According to PET-OMat-S (machine-learned potential), an orthorhombic Au2LaNi(001) slab (space group Cmcm) (15.0 Å thick) has a surface energy γ of 1.03 J m-2. According to HSE, cubic lanthanum aluminum oxide has a lattice parameter a of 3.776 Å, a density ρ of 6.596 g/cm³, an average nearest-neighbor distance of 2.045 Å and a mean bond length at the La site for 12-fold coordination of 2.670 Å. Experimentally, it has a = 3.79 Å (E2_1 (perovskite type)). Experimentally, LaAlO3 (rhombohedral perovskite, R-3c) has a density of 6.51 g/cm³. According to HSE, an orthorhombic Ta2Ti2Zn(001) slab (space group Fmmm) (11.0 Å thick) (remark: doubtful: it includes the strain energy of another functional's geometry) has a surface energy γ of 2.41 J m-2. According to GGA-PBEsol, a tetragonal AlBaGa(100) slab (space group P4/nmm) (11.1 Å thick) has an electron work function of 2.81 eV. At the r²SCAN level, an orthorhombic Au2SbSn2(010) slab (space group Cmc21) (6.3 Å thick) (remark: doubtful) shows a density of states within about 0.2 eV of the Fermi energy of 0.540 states/eV per atom. At the GGA-PBEsol level, a (100)-cut slab of La2Pd2Sn (thickness t ≈ 12 Å (ordered-cell indices), Sm substitution at the outermost La sites) shows an electron work function of 2.82 eV. According to rigid-ion Morse (force field), monoclinic ordered Zr0.75Ti0.25SiO4 (space group C2) has a volume of 9.9 Å³ per atom. At the r²SCAN level, Ta substituting for Y in cubic Laves phase YCo2 (space group Fd-3m) (1 in 8) shows a lattice parameter a of 7.110 Å, an average distance from the dopant site to its 16 nearest neighbors of 2.919 Å and a ΔV_atom/V_atom of -2.757 %. According to rVV10, an ultrathin sheet of rhombohedral NbS6Sn2 (space group R-3) (1-layer-thick film) (remark: doubtful: the cells may differ in a second way, such as a distortion that only some of them made, so their differences needn't come from the stated change) has an electron work function of 6.26 eV. According to r2SCAN+D3(BJ), an ultrathin sheet of orthorhombic ordered SnSe1.5Te0.5 (space group Pmn21) (2 layers thick) (remark: doubtful) has a valence band maximum below the vacuum level of 5.42 eV. At the HSE level, a monoclinic CuIn3(010) slab (space group P21/m) (7.9 Å thick) shows an electron work function of 3.89 eV. At the DFT-LDA level, Ir_W in cubic tungstic oxide (1 in every 8 substituted) (remark: doubtful: the moment doesn't fit the electron count, so bands are partly filled on this k-mesh) shows a total magnetic moment per cell of 0.568 μ_B and a maximum local spin moment of 0.199 μ_B. According to r²SCAN, the (100) surface of MnGaGe (space group I4/mmm) (7.8 Å film) has a total magnetic moment per atom of 1.16 μ_B/atom. According to r2SCAN+rVV10, the (100) surface of ScInCrF6 (space group C2) (8.7 Å film) has a total magnetic moment per atom of 0.44 μ_B/atom. At the r²SCAN level, orthorhombic AlCuPtRu (space group Pmmm) shows a density of states within about 0.4 eV of the Fermi energy of 0.699 states/eV per atom. At the r²SCAN level, a tetragonal MoPdV2(110) slab (space group P4/mmm) (6.5 Å thick) shows an electron work function of 4.64 eV. According to TM, Ir_Co in full-Heusler AlCo2Fe (1 in every 16 substituted) (remark: doubtful: it includes the strain energy of another functional's geometry) has a substitution energy of -0.16 eV. According to r2SCAN+D3(BJ), 4Hb-tantalum disulphide has a lattice parameter a of 3.341 Å and a c of 23.76 Å. In the lab, it shows a = 3.332, c = 23.62 Å (4Hb). According to SevenNet-0 (machine-learned potential), rhombohedral As8Pd3Rh (space group R-3) has a lowest zone-centre optic mode frequency (negative when imaginary) of 53.85 1/cm. At the vdW-DF3-opt2 level, Pd_Rh in tetragonal In2Rh (space group P4/mmm) (1 in every 8 substituted) shows a density of states within about 0.4 eV of the Fermi energy of 0.504 states/eV per atom. According to SCAN+rVV10, an ultrathin sheet of rhombohedral Ca2HgI4 (space group R-3m) (1-layer-thick film) (remark: doubtful) has a hole effective mass (harmonic mean over directions) of 5.469 mₑ. According to r²SCAN, the (001) surface of Au4Cu2Zn3 (space group C2/m) (17.7 Å film) has a surface energy γ of 0.91 J m-2. At the r²SCAN level, tetragonal AlAs4GaSiZn (space group I-4) shows a shear sound speed (polycrystalline) of 3.208 km s⁻¹ and a Debye temperature from elastic constants of 377.2 K. At the GGA-PBEsol level, Pb_Ag (14-fold site) in tetragonal Ag6Sn2Sr (space group P4/mmm) (1 in every 24 substituted) shows a substitution energy of 0.62 eV. At the r²SCAN level, neutral Ni_S (site 2 of 4) in monoclinic NiS4Zr2 (space group Cm) (35-atom host supercell, chemical potentials taken from the elemental phases) shows a defect formation enthalpy ΔHf of 4.15 eV. At the PET-OMat-S (machine-learned potential) level, tetragonal ordered Mg0.5Zn0.5Ag (space group P4/mmm) shows a bulk elastic modulus of 71 GPa. At the HSE level, monoclinic CdMg2Se3 (space group C2/m) shows a volume of 21.3 Å³ per atom. According to HSE, neutral B_P in tetragonal B2NP (space group P-4m2) (supercell of 64 atoms) has a mean outward NN displacement Δr around the defect of -0.121 Å and a largest displacement of a host atom of 0.230 Å. At the r²SCAN level, neutral W_Se (site 5 of 8) in triclinic ordered TaW0.5Mo0.5Se4 (space group P1) (supercell of 24 atoms) shows a density of states within about 0.4 eV of the Fermi energy of 0.298 states/eV per atom. According to BEEF-vdW, In_Ga in monoclinic GaLa2Ni2 (space group C2/c) (1 in every 6 substituted) has a density of states within about 0.4 eV of the Fermi energy of 0.789 states/eV per atom. At the r2SCAN+SOC level, the (11-20) surface of MgHf2C (space group R-3m) (6.5 Å film) shows an electron work function of 3.33 eV. According to GW (G0W0 from r2SCAN), neutral V_O (next to 2 Be) in monoclinic BeCs2O2 (space group C2/m) (supercell of 30 atoms) (remark: doubtful) has a theoretical widest gap in the density of states around EF of 2.291 eV.